We ran r2SCAN on InAs (F-43m, cubic) (uniaxial tension along [111] superimposed on a constant hydrostatic pressure of 8 GPa, other stress components relaxed, stress and strain relative to the hydrostatic state) and found that its strain perpendicular to both the pulling direction and [1-10] at 15% axial extension is -3.8 %, its strain perpendicular to both the pulling direction and [1-10] at 17.5% axial extension is -4.2 %, its strain perpendicular to both the pulling direction and [1-10] at 20% axial extension is -4.6 %, its strain perpendicular to both the pulling direction and [1-10] at 22.5% axial extension is -5.2 %, its strain perpendicular to both the pulling direction and [1-10] at 25% axial extension is -6.2 % and its strain perpendicular to both the pulling direction and [1-10] at 27.5% axial extension is -6.9 %.